| compound | symmetry | system | observed | functional | remark | surface energy [J/m²] |
|---|---|---|---|---|---|---|
| AuCu₄(010) | Immm | 3.5 Å thick film | Cu0.8Au0.2 (alloy): mean surface energy 1.16 J/m² (1123 K) | PBEsol | - | 1.66 |
| Ag₂Te₂Se(100) | C2/m | 3.5 Å thick film | - | vdW-DF2 | doubtful: it includes the strain energy of another functional's geometry | 0.26 |
| RuCo₄Si₅(101) | P4/mmm | 11.1 Å thick film | - | PBEsol | - | 2.15 |
| MgHf₃N(110) | Cmcm | 12.5 Å thick film | - | BEEF-vdW | doubtful: it includes the strain energy of another functional's geometry | 2.14 |
| AuCu₅(100) | Cmmm | 11.0 Å thick film | - | HSE06 | doubtful: it includes the strain energy of another functional's geometry | 1.28 |
| NbO | Pm-3m | (110) surface, 9.9 Å film | - | r²SCAN | - | 2.67 |
| IrPd5 | P-6m2 | (11-20) surface, 5.5 Å film | - | r²SCAN+SOC | doubtful: it includes the strain energy of another functional's geometry | 1.91 |
| Pd₅Au(100) | C2/m | 4.5 Å thick film | - | PBEsol | - | 1.58 |
| Zr₂AuB₂(110) | Cmmm | 9.1 Å thick film | - | r²SCAN+SOC | doubtful: it includes the strain energy of another functional's geometry | 2.59 |
| ScVB4 | P6/mmm | (11-20) surface, 7.6 Å film | - | r²SCAN | - | 3.38 |
| AlB2P2As | I-4m2 | (100) surface, 3.4 Å film | - | PET-OMAD-S+D3(BJ) (machine-learned potential) | - | 1.18 |
| LaRh₂Si₂N(100) | I4/mmm | 6.0 Å thick film | - | PET-OMat-S (machine-learned potential) | - | 1.65 |
| Nb₄W₅(100) | I4/mmm | 9.6 Å thick film | - | HISS | doubtful: it includes the strain energy of another functional's geometry | 4.06 |
| FePt₂Ni(100) | I4̄m2 | 3.7 Å thick film | - | r²SCAN+rVV10 | - | 2.51 |
| AgCu₃Al₃(112̄0) | R3m | 5.5 Å thick film | - | HSE06 | doubtful: it includes the strain energy of another functional's geometry | 1.05 |
| ZrIrGa₂(001) | Cmcm | 12.8 Å thick film | - | HSE12s | doubtful: it includes the strain energy of another functional's geometry | 1.81 |
| PdNi₂Al₃(101) | P4/mmm | 11.1 Å thick film | - | LDA | doubtful: it includes the strain energy of another functional's geometry | 2.30 |
| Zr3CoGe2 | Pnma | (001) surface, 10.4 Å film | - | LDA | doubtful: it includes the strain energy of another functional's geometry | 1.95 |
| Y5SbBi4 | Immm | (100) surface, 6.6 Å film | - | HSE06 | doubtful: it includes the strain energy of another functional's geometry | 1.12 |
| LaRhPF | P4/nmm | (101) surface, 10.7 Å film | - | r²SCAN | - | 1.07 |
| Ca₃ZnAl₃Ge₂(101̄0) | P6̄2m | 6.0 Å thick film | - | MACE-MPA-0 (machine-learned potential) | - | 0.86 |
| ZrTi₅C₆(010) | C2/m | 13.9 Å thick film | - | HISS | doubtful: it includes the strain energy of another functional's geometry | 4.23 |
| InBi₃Te₄(100) | I4/mmm | 6.4 Å thick film | - | r²SCAN+D4 | - | 0.34 |
| CaC2-type barium peroxide(100) | - | 20.8 Å thick film | - | LDA | doubtful: it includes the strain energy of another functional's geometry | 1.16 |
| Cd₃STe₂(112̄0) | P3m1 | 6.6 Å thick film | - | PET-OMAD-S (machine-learned potential) | - | 0.27 |
| NaMg₂AlSe₄(100) | I4̄2m | 9.4 Å thick film | - | BLYP+D3 | doubtful: it includes the strain energy of another functional's geometry | 0.92 |
| BaScAs(101) | P4/nmm | 11.9 Å thick film | - | BEEF-vdW | doubtful: it includes the strain energy of another functional's geometry | 0.79 |
| BaCo₂Ga₅(100) | Immm | 6.1 Å thick film | - | HSE06 | doubtful: it includes the strain energy of another functional's geometry | 1.06 |
| AuCu₃Sn₂Bi₂(112̄0) | P3m1 | 10.7 Å thick film | - | PET-OMat-S (machine-learned potential) | - | 0.59 |
| Sc₅GeTe₄(100) | I4/m | 18.2 Å thick film | - | HSE03 | doubtful: it includes the strain energy of another functional's geometry | 0.77 |
| ordered In₀.₅Al₀.₅Sb(010) | Cm | 11.2 Å thick film | - | r²SCAN+D3(BJ) | doubtful: it includes the strain energy of another functional's geometry | 0.51 |
| Mn₃Co₄Ga(100) | I4/mmm | 7.9 Å thick film | - | PBEsol | - | 2.66 |